Within GGA-PBEsol, NaMgHBr2 (P2/m) is found to have a hole mass (harmonic mean over directions) of 1.132 m_e.
Ti₂ZrBa₃O₉ (Pmm2) (uniaxially strained by -0.8% along [010]) was studied in GGA-PBEsol (remark: doubtful), where its hole mass (harmonic mean over directions) equals 1.293 m_e.
LiCsS (P6₃/mmc) was studied in GGA-PBEsol (remark: doubtful), where its hole mass (harmonic mean over directions) equals 0.896 m_e.
HfPt3S8 (C2/m) was studied in GGA-PBEsol, where its hole mass (harmonic mean over directions) equals 0.984 m_e.
Al₂GaInO₆ (Cm) was studied in GGA-PBE (remark: doubtful), where its hole mass (harmonic mean over directions) equals 4.591 m_e.
Within PBE+D3(BJ), Mo₄S₃Se₅ (Pm) is found to have a hole mass (harmonic mean over directions) of 0.868 m_e.
Ge3Si3N8 (P31c) (+2% biaxial strain in the (0001) plane) was studied in GLLB-SC, where its hole mass (harmonic mean over directions) equals 1.556 m_e.
Within r²SCAN+rVV10, Ta₂O₅ (Cmmm) is found to have a hole mass (harmonic mean over directions) of 2.092 m_e.
MgCdSSe (P3m1) (under biaxial strain of +1.5% in the (112̄0) plane, other dimensions fixed) was studied in DFT-LDA, where its hole mass (harmonic mean over directions) equals 0.350 m_e.
B₆N₅As (R32) (at 4.5 GPa) was studied in DFT-LDA, where its hole mass (harmonic mean over directions) equals 0.488 m_e.
HfTiSr₂O₆ (I4/m) was studied in r²SCAN (remark: doubtful), where its hole mass (harmonic mean over directions) equals 1.814 m_e.
Within WC, PbCsClI₂ (Pmmm) (at 4 GPa) is found to have a hole mass (harmonic mean over directions) of 0.297 m_e.
Lu2Si3N4O3 (P-421m) was studied in GGA-PBE, where its hole mass (harmonic mean over directions) equals 1.573 m_e, its shear modulus (Hill average) equals 89.93 GPa, its Young's modulus (Hill average) equals 226.4 GPa, its elastic constant C11 equals 294.4 GPa and its elastic constant C12 equals 122.7 GPa.
Within r²SCAN, AgCu3O2 (Cmce) (-2% biaxial strain in the (001) plane) is found to have a hole mass (harmonic mean over directions) of 0.530 m_e, an energy relative to the unstrained cell of 1.765 meV/atom and a mean in-plane stress, positive in tension of -0.962 GPa.
Within rev-vdW-DF2, Mo₃WTe₈ (Imm2) (uniaxially strained by -0.5% along [100]) (remark: doubtful) is found to have a hole mass (harmonic mean over directions) of 1.533 m_e.
Within GLLB-SC, a two-dimensional structure of GeBiInTe₄ (-0.5% in-plane biaxial strain) (remark: doubtful: the k-points may have missed a band edge, or a crossing of bands) is found to have a hole mass (harmonic mean over directions) of 0.339 m_e.
Li3Sb (Fm-3m) (+2.4% biaxial strain in the (111) plane, other dimensions held) was studied in GGA-PBEsol, where its hole mass (harmonic mean over directions) equals 0.281 m_e, its energy relative to the unstrained cell equals 5.583 meV/atom and its mean in-plane stress, positive in tension equals 2.181 GPa.
Mg3CdZn2O6 (Pm) was studied in vdW-DF-cx (remark: doubtful), where its hole mass (harmonic mean over directions) equals 0.779 m_e.
Within optB86b-vdW, rhombohedral perovskite CsGeI₃ (+1% (112̄0) biaxial strain) is found to have a hole mass (harmonic mean over directions) of 0.164 m_e.
Within GGA-PBE, Zr₂SrBaO₆ (P4/mmm) (at 6 GPa) (remark: doubtful) is found to have a hole mass (harmonic mean over directions) of 1.232 m_e.
Within GGA-PBEsol, ZnSiO3 (Imm2) (-1% biaxial strain in the (010) plane) is found to have a hole mass (harmonic mean over directions) of 0.988 m_e, an energy relative to the unstrained cell of 3.237 meV/atom and a mean in-plane stress, positive in tension of -5.675 GPa.
Na₃SbSeS₃ (R3m) was studied in GGA-PBE, where its hole mass (harmonic mean over directions) equals 0.968 m_e.
wurtzite CdTe (uniaxially strained by +1% along [11̄00]) was studied in DFT-LDA, where its hole mass (harmonic mean over directions) equals 0.152 m_e, its energy relative to the unstrained cell equals 0.440 meV/atom and its uniaxial stress, positive in tension equals 0.427 GPa. As measured, unstrained CdTe (zincblende, F-43m) has a hole mass of 0.66 m_e (77 K).
Zn₃MgO₄ (P3m1) (+3% (0001) biaxial strain) was studied in PBE+D4, where its hole mass (harmonic mean over directions) equals 0.828 m_e.